Calculated properties

We ran r2SCAN+rVV10 on FeCH3PO3·H2O (P21) and found that its E_exfol is 9.8 meV/Å^2, its E_exfoliation is 11 meV atom⁻¹, its single-layer ionisation potential is 3.02 eV and its 1L electron affinity is 1.64 eV. We ran r2SCAN meta-GGA on the (0001) face of N2 Sr1 Zn2 (P-3m1, trigonal) (Zn termination above N, from the bulk band edges) and found that its electron affinity χ is 3.22 eV. We ran DD-RSH-CAM on Ga_Ge in Ge4 S1 Se3 (P-1, triclinic) (Wyckoff 2i, at 0.24 0.87 0.38 in direct coordinates) and found that its zero-phonon transition energy for electron capture by the q = 0 defect is 0.95 eV, its E_rel (e⁻ capture at q = 0) is 0.42 eV, its mean phonon energy ħω for electron capture at q = 0 is 22 meV, its S (Huang–Rhys, lower bound) for e⁻ capture at q = 0 is 18.7, its classical barrier for nonradiative electron capture in the 0 charge state is 0.17 eV and its free-to-bound emission peak (radiative electron capture, initial q = 0) is 0.53 eV. We ran r2SCAN meta-GGA on the (001) face of Cu1 Ho1 S2 (Pnma, orthorhombic) (Cu termination above a half layer of S and 2 Ho) and found that its surface energy σ is 0.56 J/m^2.